First-principles data

* clean Ru(0001) surface, tetrakis(dimethylamido)hafnium adsorbed on a full inhibitor layer of N,N-dimethylaniline (bound by PhNMe2 → C8H10N* + ½ H2; 1.9 per nm²), A = 1.57 nm², P = 10 Pa: transition-state theory on r2SCAN+rVV10 (remark: not checked against measurements; with estimated vibrations) log10 of the equilibrium fractional coverage by the intact molecule, ignoring reactions (250 °C) -7.1
* low-density amorphous InGaZnO4 (5.53 g/cm³), O atom (bonded to 1 In, 1 Ga and 1 Zn at 1.89 to 2.16 Å), undefected host, quenched structure no. 2: HSE06 on r2SCAN geometries (remark: such values missed their lab check; a learned potential made the glass) quadrupole coupling C_Q of ¹⁷O 4.38 MHz
* Ti2Cu (I4/mmm), relaxed using the r2SCAN functional: r2SCAN ballistic conductance per area (across the (001) plane) 0.369 ×10¹⁵ S/m², ballistic conductance per area (across the (100) plane) 0.479 ×10¹⁵ S/m², ballistic conductance per area (across the (110) plane) 0.475 ×10¹⁵ S/m², ballistic conductance per area (across the (101) plane) 0.471 ×10¹⁵ S/m², ballistic conductance per area (across the (111) plane) 0.472 ×10¹⁵ S/m²
* La,Ti-codoped t-Hf0.5Zr0.5O2 (P42/nmc) with 12.5% La and 6.25% Ti on the cation sublattice and 3.12% of O sites vacant for charge compensation, zero pressure, one Hf13Zr13La4Ti2O62 SQS: r2SCAN+rVV10 (remark: the tetragonal cell is distorted, and is tetragonal only on average) effective coordination number of Ti 4.6, mean bond length of Ti 1.902 Å, effective coordination number of O 3.2, mean bond length of O 2.142 Å
* dissociative (e,2e) reaction of gas-phase MoSF2 leading to neutral MoF2 and the S⁺ ion: B2GP-PLYP-D3(BJ)//ωB97X-D3(BJ) (remark: not checked against measurements; spin-contaminated) thermochemical threshold energy at 0 K 14.94 eV
* gaseous Ge(iPr)Cl3, name: trichloro(isopropyl)germane: ωB97M-V without VV10//ωB97X-D3(BJ) (remark: not checked against measurements) mean static electronic polarizability 16.1 Å³
* the gas-phase reaction CH3CH2NHCH3 → CH3CH2NH + CH3: RPBE//PBE0-D3(BJ) (remark: not checked against measurements) reaction enthalpy at 298 K 297.2 kJ/mol
* amorphous In-Ga-Zn-O (In:Ga:Zn = 5:1:6), O atom (bonded to 1 In and 3 Zn at 1.99 to 2.14 Å), undefected host, quenched structure no. 4: r2SCAN with semicore states (remark: such values missed their lab check; a learned potential made the glass) quadrupole coupling C_Q of ¹⁷O 3.51 MHz
* amorphous phase of HfO2, one Ne atom, single-cell bottleneck in a ring containing 4 hafnium and 4 oxygen atoms, center-to-nearest-atom distance 1.37 Å in the pristine glass, closest approach 2.12 Å between Ne and O: PBE0-D3(BJ) on r2SCAN+rVV10 geometries (remark: not checked against measurements; a learned potential made the glass; bonds of the glass change) barrier to permeation (highest point of the easiest path through the glass, relative to the free gas) 3.81 eV, barrier to diffusion (highest point of the easiest path through the glass, relative to the lowest site) 2.96 eV
* surface reaction H2(ad) → 2 H(ad) on Mo(321) with coadsorbed SiCl (5.4 nm⁻²), 1.11 nm² surface supercell: harmonic transition-state theory on RPBE//rev-vdW-DF2 (remark: the layer is metastable) log10 of the reaction probability per collision from the gas (300 °C, if the layer doesn't block it) -2.2
* TaSi2 (P6222), Pt on Ta's site: r2SCAN relaxation volume (243-site supercell) -1.4 Å³, distance from the defect atom to the nearest Si atom 2.61 Å, Bader charge of the Pt defect atom -1.04 e
* AuAl2 (gold dialuminide) (Fm-3m), fluorite structure, uniaxial tension along [110], all other stress components relaxed: RPBE (remark: not checked against measurements) engineering tensile strain at the peak stress 20 %
* ZnO (P63mc) with Si on 2.08% of the Zn sites (8.8×10²⁰ cm⁻³), periodic array of neutral dopants, at the undoped r2SCAN lattice, no spin-orbit coupling: r2SCAN (remark: not checked against measurements) number of free electrons per dopant 2
* Si(CH3)3 + OH abstraction channel of the gas-phase O + SiH(CH3)3 reaction: r2SCAN-D4//ωB97X-D3(BJ) (remark: the same calculation in ωB97M-V missed its lab check on activation energies; a lower saddle may exist) activation enthalpy at 298 K (from separated reactants, triplet path) -37.7 kJ/mol
* AbA/CaC/AcA/CaC polytype of 4-layer MoS2, registry given bottom first, anions in caps: r2SCAN+rVV10 (remark: not checked against measurements) interlayer binding energy (per interface) 22.20 meV/Å², electrostatic potential step (vacuum above minus below) 55.9 mV, out-of-plane 2D polarization (positive upward) 0.495 pC/m
* SiH4 surface species on the silicon termination of C54-TiSi2(111) with CH3CH(CH3)O preadsorbed at an areal density of 4.4 nm⁻², 1.36 nm² surface supercell: RPBE//rev-vdW-DF2 (remark: the search may have missed a lower arrangement of the layer; a rough estimate, and no saddle) energy to press the molecule through the layer, relative to the gas 1.08 eV
* Ga2O3 (amorphous), O atom (bonded to 3 Ga; to 4 Ga without the defect; 3.63 Å from the defect) at interstitial H (charge +1; as a hydroxyl; nearest metals Ga at 2.4 Å, Ga at 2.5 Å, Ga at 3.0 Å, Ga at 3.3 Å and Ga at 3.4 Å): HSE06 on r2SCAN geometries (remark: such values missed their lab check; a learned potential made the glass) quadrupole coupling C_Q of ¹⁷O 3.26 MHz
* NiAl (nickel monoaluminide) (Pm-3m), Al monovacancy: r2SCAN (remark: this method missed its lab check on diffusion in compounds; its lowest form is Ni vacancy plus Ni on Al's site) effective formation energy (stoichiometric crystal at 300 °C) 1.30 eV
* amorphous phase of Ta2O5, reaction Ta-O + H2O → Ta-OH + H-O of one molecule with one Ta-O bond, minimum over the sampled bonds of this type: PBE0-D3(BJ) on r2SCAN+rVV10 geometries (remark: barely checked against measurements; a learned potential made the glass; probably about 0.2 eV too low, to judge by coupled cluster on molecules; the search is unsure in glasses with a metal; the attacked bond doesn't fully break) transition-state energy (relative to the free gas and the empty glass) -0.23 eV
* α-quartz SiO2 (P3221), interstitial H, with the pure elements as reservoirs: HSE06 (remark: not checked against measurements) formation energy with Fermi level in mid gap 1.03 eV, most stable charge with Fermi level in mid gap 1 e, formation energy with Fermi level at valence band top (charge +1) -2.88 eV, formation energy with Fermi level at valence band top (charge -1) 7.41 eV
* amorphous In-Ga-Zn oxide (In:Ga:Zn = 2:1:2), In atom (with a share of the trapped electrons; neighbours O at 2.10, 2.12, 2.12 and 2.64 Å; nearest metal In at 2.88 Å; 3.46 Å from the defect) at an O vacancy holding one H (charge -1; as H on metal; the missing O was bonded to 2 In, 1 Ga and 1 Zn; nearest metals Zn at 1.9 Å, In at 2.0 Å, In at 2.5 Å, Ga at 2.6 Å and Zn at 3.2 Å): LAK on r2SCAN geometries (remark: such values missed their lab check, which had only other elements; a learned potential made the glass; metals trap two of the electrons, and in HSE06 such forms are almost never as stable as charge +1) quadrupole coupling C_Q of ¹¹⁵In 187 MHz, field-gradient asymmetry η 0.86
* an interstitial N2 molecule in amorphous Ga-Zn oxide (Ga:Zn = 5:1), at a site beside a void where it rests at charge 0 as an N2 molecule, with N bonded to no metal, and N bonded to no metal, Fermi level at the conduction band minimum, against N2 gas: HISS (remark: a learned potential made the glass; not checked against measurements; without dispersion; one site in one model) formation energy (charge 0) 1.08 eV
* Ga atom inserted into amorphous Si4O5N2, lowest-energy site per supercell, averaged over supercells: r2SCAN+rVV10 on r2SCAN geometries (remark: not checked against measurements; a learned potential made the glass; charge or spin leaves the guest in some cells; inside a band) transition level above valence band (+3/+2) -0.19 eV
* Si(111), with one H on each top Si atom, etch step (*Si)GeH(OH)2 + HF(g) → *SiH + GeHF(OH)2(g) (HF breaking the last Ge-Si back bond), 1.15 nm² cell: r2SCAN+rVV10 zero-point correction to the activation barrier (from the adsorbed state) -0.15 eV, zero-point correction to the transition-state energy (relative to the separated reactants) -0.05 eV, zero-point correction to the adsorption energy before reaction 0.1 eV, zero-point correction to the reaction energy (from the separated reactants to the separated products) 0.00 eV
* substrate-free film of 4 cation layers cut parallel to (0001) from a wurtzite-type GaN crystal (P63mc), 2×2 cell, with 1 × (N³⁻ added on the positive face and N³⁻ taken off on the negative face) per 35 Å² cell: r2SCAN+rVV10 (remark: not checked against measurements) polar displacement in the film's middle as a share of the bulk's (along the bulk's direction) 96 %, polar displacement of the cations relative to the anions in the film's middle (in-plane magnitude) 0.000 Å, polar displacement of the cations relative to the anions in the film's middle (toward the positive face) 0.615 Å
* one Pb atom on free-standing pristine monolayer 1H-TaS2, where it lands, in a periodic sheet of 48 atoms: rev-vdW-DF2 work function (on the atom's side) 5.07 eV
* polar orthorhombic (Pca21) Hf0.5Zr0.5O2 with La on 6.25% of the cation sites and compensating vacancies on 1.56% of the O sites, one Hf15Zr15La2O63 quasi-random supercell as a single-domain (111) film, equibiaxial strain of -3%, Voigt axes set with 1 on the long axis and 3 on the polarization vector counted from the fluorite structure: r2SCAN+rVV10 (remark: not checked against measurements) elastic constant C11 405 GPa, elastic constant C22 378 GPa, elastic constant C33 380 GPa, elastic constant C23 131 GPa, elastic constant C13 142 GPa, elastic constant C12 170 GPa
* alpha-Al2O3 (R-3c), Pd on Al's site, net spin 1 μB at charge -2 and 0 μB at charge -3: r2SCAN (remark: this method missed its lab check) transition level above valence band (-2/-3) 5.81 eV, transition level below conduction band (-2/-3) 1.34 eV
* yttrium–lanthanum neutral-atom pair in isolation, pair energy minus the sum of the isolated-atom energies, lowest state found: scalar-relativistic ωB97M-V (remark: not checked against measurements) interaction energy (0.8 Å apart) 623.7 eV, interaction energy (0.9 Å apart) 401.1 eV, interaction energy (1 Å apart) 267.1 eV, interaction energy (1.1 Å apart) 180.8 eV, interaction energy (1.2 Å apart) 122.4 eV, interaction energy (1.3 Å apart) 83.73 eV
* MnP-type palladium monosilicide (Pnma): RPBE + Boltzmann transport (remark: the same calculation in r2SCAN missed its lab check) phonon-limited resistivity at 295 K (along a) 13.8 μΩ cm, phonon-limited resistivity at 295 K (along b) 19.4 μΩ cm, phonon-limited resistivity at 295 K (along c) 18.9 μΩ cm, phonon-limited resistivity at 295 K (averaged over directions) 17.0 μΩ cm
* V_O-2H complex in a-GaZnO with Ga:Zn = 1:1, mean value over the sites: HSE06 (remark: a learned potential made the glass; not checked against measurements; the RPA puts such levels lower in energy) transition level below conduction band (+2/0) 0.03 eV, transition level below conduction band (+2/0, after any downhill hop at each charge) 0.15 eV
* H-capped 4H-SiC(000-1), neutral O atom on C's site, 0.98 nm² surface cell: r2SCAN+rVV10 (remark: a state is metallic, and so sensitive to the k-mesh) Hirshfeld charge of the O atom (in the top atomic layer, without that site's H) -0.22 e